Calculated properties

Calculations on Na2ThAs2 (sodium thorium arsenide) in #164 with r2SCAN-L yield a mean electron mass of 0.68 m_e.
With r2SCAN+D3(BJ), we obtain for ordered InGaTe1.5S1.5 in #8 a mean electron mass of 0.18 m_e.
With SCAN+rVV10, we obtain for Sb4Te3SeBr4 in #156 a mean electron mass of 0.23 m_e.
Calculations on ordered Si0.25Ge0.75SSe in #1 with N12 yield a mean electron mass of 1.18 m_e.
Calculations on ordered Pb3SnTe1.5S0.5Se2 in #8 with r2SCAN meta-GGA yield a mean electron mass of 0.16 m_e.
With DFT-LDA, we obtain for Sb3AsSe8 in #8 a mean electron mass of 0.28 m_e.
With HISS, we obtain for InCrO3 (indium chromium oxide) in #148 a mean electron mass of 0.39 m_e.
Calculations on B4P2AsSb in #160 with r2SCAN meta-GGA yield a mean electron mass of 0.31 m_e.